Simulation summary

- CoTa7 (Im-3m, no. 229), cell parameters taken from V7Co: HISS computed band gap 0.0 eV
- Cd6S5Te (R3), -0.5% uniaxial strain along [1-100]: DFT-HSE06 computed band gap 1.9 eV
- HfTaSnS6 (Cm): r2SCAN+D3(BJ) computed band gap 0.0 eV
- MnCsSb (P4/nmm, no. 129): TASK computed band gap 1.6 eV
- SrHgIn3 (I4mm): r2SCAN+D3(BJ)+SOC computed band gap 0.0 eV
- NiVSi (Pnma, no. 62), uniaxially strained by +1.2% along [001]: DFT-PBEsol computed band gap 0.0 eV
- CrW2Se4Te2 (P3m1, no. 156), biaxial ε∥ = -0.75%, (0001) plane: DFT-HSE06 computed band gap 1.2 eV
- LaMg6Ca (P-6m2, no. 187): HISS computed band gap 0.0 eV
- InSnBa2 (Cm, no. 8), uniaxially strained by -4.5% along [100]: DFT (LDA) computed band gap 0.0 eV
- SnZr2SSe5 (Cm, no. 8): HSE06+D3(BJ) computed band gap 0.6 eV
- Zr3HfBa6O14 (Amm2, no. 38): r2SCAN-L computed band gap 3.4 eV
- TiZr3O8 (P-43m, no. 215), at p = 5 GPa: DD-r2SCANH computed band gap 5.6 eV